Simulation summary

reaction Ti(CH3CH(CH2)CH3)(CH3)Cl2* + H* → Ti(CH3)Cl2* + CH3CH(CH3)CH3* on Al-terminated γ-TiAl(110) by harmonic transition-state theory on RPBE//rev-vdW-DF2 (remark: may include the slab's own magnetism; a much lower path may exist) → log₁₀(k_−1/s⁻¹), reverse step, per site with θ = 1 for each reacting adsorbate, T = 300 °C -2.4
nitrogen substituted for oxygen near the interface of amorphous Al₂O₃ with the (001) face of bixbyite In₂O₃, 0.1 Å into the bixbyite In2O3 from interface 1 by HSE06 (remark: one site in one model; a metastable level; includes a wider rearrangement of the stack; this method missed its lab check) → (+2/+1) charge-transition level measured from the valence-band top of bixbyite In₂O₃ 1.84 eV, (+1/0) charge-transition level measured from the valence-band top of bixbyite In₂O₃ 1.26 eV